{"compound": "CuAu-ordered copper aluminum diselenide", "space_group": "P-4m2, #115", "system": "point defect Zn_Cu, 1 out of 8", "method": "vdW-DF2", "remark": "doubtful: the moment doesn't fit the electron count, so bands are partly filled on this k-mesh", "net μ_spin per cell [μB]": 0.628, "largest atomic spin magnetic moment [μB]": 0.055}
{"compound": "Ag1 F6 V1", "space_group": "P42/mcm, #132", "system": "neutral antisite vanadium on the Ag sublattice, 32-atom simulation cell", "method": "HSE06", "remark": "doubtful", "computed width of the largest electronic gap close to E_F [eV]": 1.914}
{"compound": "GaAlNAs", "space_group": "P2221", "system": "(110) surface, 7.1 Å film", "method": "r2SCAN+rVV10", "surface energy σ [J m-2]": 0.52}
{"compound": "Ga1 La3 Y1 Zn3", "space_group": "R3m, #160", "method": "r2SCAN", "density of electronic states g(E) within roughly 0.4 eV on either side of the Fermi level [states/eV per atom]": 0.868, "Hill shear modulus [GPa]": 28.05, "Young's modulus (Voigt–Reuss–Hill average) [GPa]": 71.42, "mixing energy relative to La4Zn3Ga and Y4Zn3Ga in the R-3m structure [meV atom⁻¹]": 16.14, "Hill-averaged Poisson ratio": 0.273, "aggregate compressional wave velocity V_P [km/s]": 3.788}
{"compound": "ilmenite-type ZnTiO3", "space_group": "R-3", "system": "(10-11) surface, 8.4 Å film", "method": "HISS", "ionization potential (IP) [eV]": 8.36}
{"compound": "Sc2RuBi", "space_group": "P4/mmm", "method": "HSE06", "computed E_gap [eV]": 0.00}
{"compound": "Au1 Li7 N2", "space_group": "Cmmm, #65", "system": "neutral point defect V_N, supercell size: 40 atoms, reference: pure elements", "method": "r2SCAN+rVV10", "remark": "doubtful", "E_f [eV]": 1.70}
{"compound": "Ga3 Rh1 (100)", "space_group": "P42/mnm, #136", "system": "9.7 Å thick", "method": "r2SCAN", "surface energy σ [J m-2]": 1.44}
{"compound": "Bi2 Ca1 Li2 Na2 (11-20)", "space_group": "R-3m, #166", "system": "9.9 Å thick", "method": "HSE12", "EA [eV]": 2.82}
{"compound": "Pt2 Ru1", "space_group": "I4/mmm, #139", "method": "HISS", "density of electronic states g(E) within roughly 0.4 eV on either side of the Fermi level [states/eV per atom]": 0.800}
{"compound": "chalcopyrite copper gallium sulfide", "system": "point defect Ti_Ga, with 6.25% titanium", "experiment": "undoped CuGaS2 (chalcopyrite, I-42d): band gap 2.5 eV (298 K)", "method": "r2SCAN", "computed width of the largest electronic gap close to E_F [eV]": 0.711, "computed gap between the highest occupied and lowest unoccupied levels [eV]": 0.711}
{"compound": "Cd2 S1 Se3 Zn2", "space_group": "P3m1, #156", "system": "neutral point defect V_Zn (next to 4 Se), supercell size: 32 atoms, reference: pure elements", "method": "r2SCAN+D3(BJ)-ATM", "E_f [eV]": 3.78}
{"compound": "Ge1 Rh1 Te1 (100)", "space_group": "Pbca, #61", "system": "9.5 Å thick", "method": "r2SCAN+D3(BJ)", "EA [eV]": 4.80}
{"compound": "Cu2 Rb1 S4 V1", "space_group": "Ama2, #40", "system": "point defect P_S (next to 2 Cu and 1 V), 1 out of 16", "method": "r2SCAN", "net μ_spin per cell [μB]": 1}
{"compound": "Ca1 Ga1 Pd1 Sr1", "space_group": "Amm2, #38", "method": "PET-OMat-S (machine-learned potential)", "minimum optical phonon frequency ω_min at the Γ point (imaginary modes negative) [cm^-1]": 77.95}
{"compound": "YMnGe", "system": "(001) film, about 14 Å thick (on the ordered crystal's own axes), with Ga for the outermost Y", "method": "r2SCAN", "remark": "doubtful", "electron work function [eV]": 4.88}
{"compound": "Ca6 O8 Sn1", "space_group": "Fm-3m, #225", "system": "point defect H_O (6-fold site), 1 out of 16", "method": "HSE06", "remark": "doubtful", "net μ_spin per cell [μB]": 0.500, "largest atomic spin magnetic moment [μB]": 0.028}
{"compound": "CsKNaP", "space_group": "P-3m1", "system": "(10-10) surface, 4.5 Å film", "method": "HSE06", "EA [eV]": 1.62}
{"compound": "ZnV2O4", "space_group": "I41/amd", "system": "Cd substituting for Zn, 1 in 4", "method": "HSE06", "remark": "not the ground state", "density of electronic states g(E) within roughly 0.4 eV on either side of the Fermi level [states/eV per atom]": 0.001, "net μ_spin per cell [μB]": 16, "largest atomic spin magnetic moment [μB]": 1.667}
{"compound": "CsZnI3", "space_group": "C2/m", "system": "(001) surface, 12.3 Å film", "method": "HSEsol", "computed minimum direct band gap [eV]": 4.403}
{"compound": "C2 Hf2 N1 Zr1", "space_group": "P-3m1, #164", "method": "PBEsol", "C33 [GPa]": 488.5, "C44 [GPa]": 200.4, "Hill-averaged Poisson ratio": 0.197, "aggregate compressional wave velocity V_P [km/s]": 6.786, "polycrystalline shear wave velocity [km/s]": 4.170, "Debye temperature (elastic) [K]": 595.8}
{"compound": "Mn1 Si1 Sr1 (100)", "space_group": "P4/nmm, #129", "system": "5.9 Å thick", "method": "PBEsol", "average nearest-neighbor distance ⟨d_NN⟩ [angstrom]": 2.571, "slab thickness between the outermost nuclei [angstrom]": 4.796, "shortest nearest-neighbor distance [angstrom]": 2.291}
{"compound": "Y3PtIn5", "space_group": "P-62m", "system": "(10-10) surface, 19.2 Å film", "method": "PBEsol", "surface energy σ [J m-2]": 1.11}
{"compound": "Au3 In1 Pd2", "space_group": "Fddd, #70", "system": "point defect Ga_In, with 25% gallium", "method": "PBEsol", "density of electronic states g(E) within roughly 0.4 eV on either side of the Fermi level [states/eV per atom]": 0.354}
{"compound": "Cu1 Pt3", "space_group": "R-3m, #166", "method": "r2SCAN", "ΔH_f [eV per atom]": -0.09}
{"compound": "Cu1 In1 S1 Te1 (010)", "space_group": "Cc, #9", "system": "12.4 Å thick", "method": "HSE06", "surface energy σ [J m-2]": 0.34}
{"compound": "BaTi5O11", "space_group": "P21/c", "system": "neutral Ti vacancy (site 3 of 5), 68-atom cell", "method": "HSE06", "remark": "doubtful: the cell isn't fully relaxed", "computed width of the largest electronic gap close to E_F [eV]": 2.261, "computed gap between the highest occupied and lowest unoccupied levels [eV]": 2.261, "net μ_spin per cell [μB]": 2, "largest atomic spin magnetic moment [μB]": 0.857}
{"compound": "IrPd3", "space_group": "I4/mmm", "system": "neutral Pd vacancy (site 1 of 2), 32-atom cell, Ir-rich", "method": "PBEsol", "E_f [eV]": 1.79}
{"compound": "In3 La1 Sc2 (101)", "space_group": "P4/mmm, #123", "system": "10.3 Å thick", "method": "PBEsol", "density of electronic states g(E) within roughly 0.2 eV on either side of the Fermi level [states/eV per atom]": 0.918}
{"compound": "In2 Se3 Sn1", "space_group": "P21/m, #11", "method": "r2SCAN", "ΔH_f [eV per atom]": -0.48}
{"compound": "tusionite (MnB2SnO6)", "system": "neutral point defect Sn_Mn, 40-atom simulation cell", "method": "r2SCAN", "net μ_spin per cell [μB]": 15, "largest atomic spin magnetic moment [μB]": 4.451}
{"compound": "K3N", "space_group": "P63/mcm", "system": "P substituting for N, 25% P", "method": "MS-PBEl", "density of electronic states g(E) within roughly 0.4 eV on either side of the Fermi level [states/eV per atom]": 0.759}